Computed values

YPS (Pnma) was studied in r²SCAN+rVV10, where its shear modulus μ equals 58 GPa and its Young's modulus equals 144 GPa.
YNiSn (P-62m) was studied in r2SCAN meta-GGA, where its shear modulus μ equals 58 GPa and its Young's modulus equals 147 GPa.
La<sub>2</sub>Pt<sub>2</sub>SiAs (P-3m1) was studied in r2SCAN meta-GGA, where its shear modulus μ equals 37 GPa and its Young's modulus equals 101 GPa.
Cs<sub>2</sub>BeSiO<sub>4</sub> (F-43m) was studied in r²SCAN+rVV10, where its shear modulus μ equals 66 GPa and its Young's modulus equals 165 GPa.
Within r²SCAN+rVV10, LaPdBi (P6<sub>3</sub>/mmc) is found to have a shear modulus μ of 28 GPa and a Young's modulus of 76 GPa. As measured, LaPdBi (half-Heusler, F-43m) has a Young's modulus of 83 GPa (polycrystal, spark plasma sintered, PEM).
LiNbB<sub>3</sub>H (Cm) (no spin) was studied in r2SCAN meta-GGA, where its shear modulus μ equals 76 GPa and its Young's modulus equals 180 GPa.
ScVB4 (P6/mmm) was studied in r2SCAN meta-GGA, where its shear modulus μ equals 245.5 GPa and its Young's modulus equals 549 GPa.
Within r2SCAN meta-GGA, YPd2Ga2 (I4/mmm) is found to have a shear modulus μ of 20 GPa and a Young's modulus of 56 GPa.